According to transition-state theory on ωB97M-V//r2SCAN+rVV10, the reaction [C2H4S2]H* + Hf(NMe2)4 → [C2H4S2]Hf(NMe2)3* + HNMe2 (Hf(NMe2)4 = tetrakis(dimethylamido)hafnium) at a full inhibitor layer of 1,2-ethanedithiol (bound by ethanedithiol + OH* → C2H5S2* + H2O; 3.3 per nm²) on amorphous HfO2 with 6.7 OH per nm² (1.19 nm² cell, gas at 10 Pa) (remark: not checked against measurements; one patch of a glass that a learned potential made; with estimated vibrations) has a log10 of the net rate per site in s⁻¹ at 150 °C, ignoring competing reactions of 1.7, a log10 of the net rate per site in s⁻¹ at 250 °C, ignoring competing reactions of 0.7 and a log10 of the net rate per site in s⁻¹ at 350 °C, ignoring competing reactions of 0.0.

According to transition-state theory on optB88-vdW//r2SCAN+rVV10, the reaction AlH3(NMe3) → AlH3* + NMe3* (AlH3(NMe3) = trihydrido(trimethylamine)aluminium) on bare TiN(100) (1.16 nm² cell, gas at 10 Pa) (remark: r2SCAN+rVV10 missed its lab check on sticking probabilities; a lower path may exist; its electronic state is in doubt; the product can fall back, so it assumes a further step that takes 1 s; the saddle may be that of another motion) has a log10 of the net rate per site in s⁻¹ at 150 °C, ignoring competing reactions of 2.9, a log10 of the net rate per site in s⁻¹ at 250 °C, ignoring competing reactions of 2.3, a log10 of the net rate per site in s⁻¹ at 350 °C, ignoring competing reactions of 1.8 and a log10 of the net rate per site in s⁻¹ at 450 °C, ignoring competing reactions of 0.6.